DFT results

[r2SCAN+rVV10] MFM capacitor at V = 0 (film: Pca21 Hf0.5Zr0.5O2 (111), both electrodes: Ru (0001)), 6 cation planes thick, ordered alloy, at -2% biaxial strain, hcp Ru strained to fit the film, abrupt single-domain model, polarization counted from cubic fluorite, at the interface that the polarization points away from (remark: not checked against measurements): area-normalised count of contacts from film hafnium to electrode ruthenium = 16.1 per nm², shortest Hf(film)–Ru(electrode) distance = 3.06 Å, mean separation of film Hf and electrode Ru atoms in contact across the interface = 3.48 Å